crystal, symmetry, system, functional, remark, result
O3-NaTiO₂, R3̄m, "Co_Ti center, 1 in 7", LAK, -, electronic DOS in a window of about ±0.4 eV centered on the Fermi energy 0.215 states/eV per atom
Pb₃Ge₈C, Pm, -, DFT (PBEsol), -, electronic DOS in a window of about ±0.4 eV centered on the Fermi energy 0.314 states/eV per atom
TaIrSi, Pnma, "Ga_Si center, 25% Ga", DFT-LDA, -, electronic DOS in a window of about ±0.4 eV centered on the Fermi energy 0.419 states/eV per atom
CoIr, P4/mmm, -, DFT-LDA, -, electronic DOS in a window of about ±0.4 eV centered on the Fermi energy 1.356 states/eV per atom; spin polarization near the Fermi level -5.17 %; largest local spin magnetic moment μ_spin 0.868 μB
Hf3TiC2N2, R3m, "neutral Hf vacancy (site 3 of 3), 32-atom cell", DFT (r2SCAN), -, electronic DOS in a window of about ±0.4 eV centered on the Fermi energy 0.168 states/eV per atom
TiFe3N, Pm-3m, -, rSCAN, doubtful, electronic DOS in a window of about ±0.4 eV centered on the Fermi energy 0.805 states/eV per atom; spin polarization near the Fermi level -55.52 %; largest local spin magnetic moment μ_spin 2.112 μB
NbWSSe3, Pmm2, -, optB88-vdW, "doubtful: the cells may differ in a second way, such as a distortion that only some of them made, so their differences needn't come from the stated change", electronic DOS in a window of about ±0.4 eV centered on the Fermi energy 0.426 states/eV per atom
TiNbCo₆, P4/mmm, -, DFT-LDA, -, electronic DOS in a window of about ±0.4 eV centered on the Fermi energy 1.339 states/eV per atom
NbSnS₄, P2/m, "neutral V_S center (next to 2 Nb and 1 Sn), 24-atom cell", DFT (PBE), -, electronic DOS in a window of about ±0.4 eV centered on the Fermi energy 0.338 states/eV per atom
LiPd₂Sn, Fm3̄m, -, DFT-LDA, -, electronic DOS in a window of about ±0.4 eV centered on the Fermi energy 0.416 states/eV per atom
Sr₂ZrRuO₆, I4/m, "F_O center (6-fold site), 16.7% F", DFT (r2SCAN), -, electronic DOS in a window of about ±0.4 eV centered on the Fermi energy 0.229 states/eV per atom; spin polarization near the Fermi level -66.77 %; net spin magnetic moment per cell 1 μB; largest local spin magnetic moment μ_spin 0.791 μB
dhcp Ag, -, "neutral Agᵢ center, 36-atom cell", WC, doubtful, electronic DOS in a window of about ±0.4 eV centered on the Fermi energy 0.238 states/eV per atom
AuCuSn2, P-6m2, -, DFT (PBEsol), doubtful, electronic DOS in a window of about ±0.4 eV centered on the Fermi energy 0.337 states/eV per atom
Nb₇MoN₈, Pmm2, "neutral V_Nb center (site 5 of 5), 32-atom cell", DFT (r2SCAN), -, electronic DOS in a window of about ±0.4 eV centered on the Fermi energy 0.276 states/eV per atom
Fe7Mo6, R-3m, -, DFT (r2SCAN), -, electronic DOS in a window of about ±0.4 eV centered on the Fermi energy 0.945 states/eV per atom; spin polarization near the Fermi level -0.88 %; largest local spin magnetic moment μ_spin 2.736 μB
Sr₂FeO₃Cl, P4/nmm, "N_O center (next to 2 Fe), 16.7% N", DFT (PBEsol), -, electronic DOS in a window of about ±0.4 eV centered on the Fermi energy 0.330 states/eV per atom; spin polarization near the Fermi level -19.59 %; net spin magnetic moment per cell 8.341 μB; largest local spin magnetic moment μ_spin 3.488 μB
TaWSe₄, P3̄m1, "As_Se center (site 4 of 4), 1 in 24", rev-vdW-DF2, -, electronic DOS in a window of about ±0.4 eV centered on the Fermi energy 0.394 states/eV per atom
L11 PtCu, R-3m, "neutral Pt vacancy, 32-atom cell", DFT (PBE), -, electronic DOS in a window of about ±0.4 eV centered on the Fermi energy 0.562 states/eV per atom
Y₂Hf₂ZrTi₃, Fmm2, -, DFT (PBE), -, electronic DOS in a window of about ±0.4 eV centered on the Fermi energy 1.290 states/eV per atom; excess enthalpy over a mechanical mixture of Pmm2 YHfZr₂ and Pmm2 YHfTi₂ -13.17 meV atom⁻¹
HfZr₄Ti₂N₇, Cm, "C_N center (next to 1 Hf, 2 Ti and 3 Zr), 7.14% C", DFT (r2SCAN), -, electronic DOS in a window of about ±0.4 eV centered on the Fermi energy 0.343 states/eV per atom
SrPbGe2O6, P4/mmm, "neutral Ge vacancy, 30-atom cell", DFT (PBEsol), "doubtful: the average over energy may be far from the value at the Fermi level itself, and can even change the other way", electronic DOS in a window of about ±0.4 eV centered on the Fermi energy 0.073 states/eV per atom
orthorhombic PtSi, Pnma, "Ag_Pt center, 6.25% Ag", DFT (PBE), -, electronic DOS in a window of about ±0.4 eV centered on the Fermi energy 0.270 states/eV per atom
Ni3Sn, Pmmn, "neutral Ni vacancy (site 1 of 2), 32-atom cell", DFT (r2SCAN), -, electronic DOS in a window of about ±0.4 eV centered on the Fermi energy 0.765 states/eV per atom
TaWMo2, Fm-3m, "neutral Ta vacancy, 32-atom cell", r2SCAN+rVV10, -, electronic DOS in a window of about ±0.4 eV centered on the Fermi energy 0.598 states/eV per atom